{"compound": "cubic Pd3Fe", "space_group": "Pm-3m, cubic", "system": "with the lattice vectors of FeCo3", "method": "DFT (PBE)", "density of states within about 0.2 eV of the Fermi level [states/eV per atom]": 0.936, "mean Fermi velocity [10⁵ m/s]": 3.054, "spin polarisation near the Fermi level [%]": -51.53, "shear modulus (Hill average) [GPa]": 169.2, "Young's modulus (Hill average) [GPa]": 463.0, "elastic constant C11 [GPa]": 702.3}
{"compound": "tetragonal PbSiGe2", "space_group": "P-4m2, tetragonal", "system": "with the lattice vectors of SnSiGe2", "method": "r2SCAN+rVV10", "remark": "doubtful", "density of states within about 0.2 eV of the Fermi level [states/eV per atom]": 0.047}